Calculated properties

Crystal & Space group & System & Functional & Remark & Result \\
\hline
triclinic Ta2MnS6 & P-1 & - & r2SCAN+U+rVV10 and HSE06 & - & static dielectric constant 40.1 \\
monoclinic YAs3O9 & Cc & - & r²SCAN & - & largest Pockels coefficient 1.90 pm/V; largest n3r 8.78 pm/V; largest n3r over the permittivity along the field 1.31 pm/V \\
orthorhombic ZnCa & Cmcm & - & r²SCAN & - & thermal expansion at 300 K (a) 19.7 ppm/K; thermal expansion at 300 K (b) 43.0 ppm/K; thermal expansion at 300 K (c) -1.4 ppm/K \\
orthorhombic Al2Sr3Ge2 & Immm & - & r²SCAN & - & electron phonon coupling lambda 0.29; three lowest branches share of lambda 11 %; superconducting temperature 0.00 K; superconducting temperature anisotropic 0.00 K; Sommerfeld coefficient with phonon enhancement 5.7 mJ/(K² mol of formula units); states of both spins at Fermi level 0.27 per eV per atom \\
Na3NpO4(OH)2 & Fdd2 & electrons & r2SCAN + spin-orbit coupling & The undoped crystal's own electrons and holes change the coefficient by 10 μV/K or more up to 10²⁰ per cm³ at 900 K, and the second set's often at heavier doping and lower temperature too. Those values, of which some even have their sign reversed, hang on the gap, and on giving electrons and holes the same relaxation time. r2SCAN usually makes a gap too narrow. HSE06 gives these bands a gap of 3.14 eV; The electrons are so heavy that they may hop rather than move in bands, which the calculation assumes & highest power factor over relaxation time (300 K) 0.14 ×10¹⁰ W/(m K² s); highest power factor over relaxation time (600 K) 0.071 ×10¹⁰ W/(m K² s); highest power factor over relaxation time (900 K) 0.048 ×10¹⁰ W/(m K² s) \\
orthorhombic ordered Cs0.5Rb1.5Se & Pmc21 & - & r2SCAN+rVV10 & - & mean on site force constant (Cs) 24 N/m; mean on site force constant (Rb) 30 N/m; mean on site force constant (Se) 42 N/m \\
hexagonal Ca3BN3 & P63/m & for T = 600 K & r²SCAN & - & frequency below which heat is carried (50%) 87 cm-1; frequency below which heat is carried (90%) 245 cm-1 \\
monoclinic La2Si2O7 & C2/m & electron carriers & r2SCAN + spin-orbit coupling & - & highest power factor over relaxation time (300 K) 3.4 ×10¹⁰ W/(m K² s); highest power factor over relaxation time (600 K) 8.6 ×10¹⁰ W/(m K² s); highest power factor over relaxation time (900 K) 13 ×10¹⁰ W/(m K² s) \\
tetragonal PtMn & P4/mmm & - & r²SCAN & - & highest mode slope 3.0 cm-1/GPa; highest mode Gruneisen parameter 2.45; least Gruneisen parameter of modes from 50 cm-1 2.11; bulk modulus 180 GPa \\
monoclinic B8O & Cm & - & r²SCAN & without LO-TO splitting & highest zone-center phonon 1172 cm-1 \\
brannerite-type V2ZnO6 & C2/m & hole carriers & HSE06 + spin-orbit coupling & - & Seebeck coefficient at 900 K (doping 1e+18 per cm³) 763 μV/K; Seebeck coefficient at 900 K (doping 1e+19 per cm³) 565 μV/K; Seebeck coefficient at 900 K (doping 1e+20 per cm³) 368 μV/K; Seebeck coefficient at 900 K (doping 1e+21 per cm³) 178 μV/K \\
orthorhombic BiSr3P & Pnma & - & r2SCAN+rVV10 and r2SCAN & - & strongest infrared line 230 cm-1; strongest infrared line's intensity 420 km/mol; total infrared intensity 1730 km/mol; highest polar longitudinal frequency 281 cm-1 \\